{"formula": "Ge2Si", "sg": "Pmn21", "case": "(100) surface, 4.0 Å film, hydrogen-capped", "xc": "PBE", "VBM depth below vacuum [eV]": 5.01}
{"formula": "wurtzite indium phosphide(10-10) surface", "sg": "P6_3mc", "case": "7.3 Å film", "xc": "PBE", "⟨d_NN⟩ [Å]": 2.522, "height difference between the highest and lowest nuclei in the film [Å]": 5.436, "minimum nearest-neighbour distance [Å]": 2.482}
{"formula": "manganese selenide (MnSe)", "sg": "Fm-3m", "case": "(001) face, 10.5 Å film", "xc": "PBEsol", "remark": "not the ground state", "net magnetization [μB per atom]": 2.23}
{"formula": "SnRh2Ir(100) surface", "sg": "I4/mmm", "case": "7.9 Å film", "xc": "PBEsol", "work function Φ [eV]": 4.95}
{"formula": "VTi2CN2(010) surface", "sg": "Immm", "case": "8.3 Å film", "xc": "PBEsol", "surface energy [J m-2]": 1.54}
{"formula": "VFe2Al", "sg": "Fm-3m", "case": "Mn substituting for Fe, 1 in 16", "xc": "PBEsol", "lattice parameter along the a axis [Å]": 5.645, "mean distance between the dopant and its 8 nearest neighbours [Å]": 2.441, "relative variation of the volume per atom [%]": 0.274}
{"formula": "ordered Ge1.5Si1.5N4", "sg": "Cc", "case": "neutral V_{N} center (site 4 of 8), 28-atom cell", "xc": "PBE0@PBE", "calculated max. energy gap near E_F [eV]": 1.787, "calculated gap between the highest occupied and lowest unoccupied levels [eV]": 1.698, "net spin magnetization integrated over the cell [μB]": 1, "largest local spin magnetic moment μ_spin [μB]": 0.129}
{"formula": "silicon (Si)", "case": "neutral V_{Si} center, 54-atom cell", "xc": "SCC-DFTB (tight binding)", "net spin magnetization integrated over the cell [μB]": 0.000, "largest local spin magnetic moment μ_spin [μB]": 0.000}